Computed values

crystal  space group  case  theory  remark  result
cubic CaF2 (311) surface  -  9.8 Å thick layer  r2SCAN+rVV10  -  conduction band minimum below the vacuum level 1.17 eV
Au2CuLa  Cmcm, No. 63  -  DFT (PBEsol)  -  K0 90 GPa
HfPdTe4  P-3m1, No. 164  Cl atom occupying a Te lattice site (next to 3 Pd), substitution level 1/16  r2SCAN+rVV10  -  ΔE_sub -0.51 eV
Cu2MgO4  I4_1/amd, No. 141  neutral missing Mg atom, 28-atom host supercell  HSE06 hybrid DFT  doubtful  calculated largest energy gap near the Fermi level 0.757 eV
SeTe2  P6_3mc, No. 186  atomically thin sheet, N = 2 layers  rVV10  doubtful  ionization potential (IP) 5.90 eV
Hf2Se (10-10) surface  P6_3/mmc, No. 194  11.8 Å thick layer  optB88-vdW  doubtful: it includes the strain energy of another functional's geometry  surface energy per unit area 2.24 J/m^2
AsB6P3Sb2  Cm, No. 8  neutral interstitial As, supercell size: 36 atoms, reference: pure elements  DFT (PBEsol)  -  defect formation energy 5.94 eV
Ru2V3W (010) surface  Cmmm, No. 65  6.4 Å thick layer  HSEsol  -  calculated VBM–CBM gap 0.00 eV
AlMg3Sr4  P4/mmm, No. 123  -  AM05  -  DOS near EF (about ±0.4 eV) 0.753 states/eV per atom
AgInSn  P2/m, No. 10  -  HSE06 hybrid DFT  -  calculated VBM–CBM gap 0.00 eV
BiCuF2S  Cmcm, No. 63  neutral antisite Cu on the Bi sublattice, 30-atom host supercell  DD-r2SCANH+SOC  -  calculated electronic gap between occupied and empty levels 1.382 eV
ordered Hg0.25Zn0.75S0.75Se0.25 (11-20) surface  R3m, No. 160  3.9 Å thick layer  HISS  -  calculated lowest direct bandgap 3.561 eV
TaRh4Al5  P4/mmm  Co substituting for Al (site 1 of 3), 1 in 20  r2SCAN+rVV10  -  ΔE_sub 2.22 eV
IrNi5Zn6  Cmmm  -  PET-OMat-S (machine-learned potential)  -  K0 159 GPa
TiPt4Ni3Si8  Pm  neutral Ti-on-Ni antisite (site 2 of 3), 32-atom cell, from the pure elements  HSE06 hybrid DFT  doubtful: it includes the strain energy of another functional's geometry  defect formation energy 0.04 eV
β-As2Te3  -  Au atom occupying a Te lattice site (3-fold site), substitution level 1/21  r2SCAN+rVV10  -  a-axis lattice constant 4.072 angstrom; lattice parameter c 28.84 angstrom; mean distance between the dopant and its 3 nearest neighbours 2.687 angstrom; relative variation of the volume per atom -2.292 %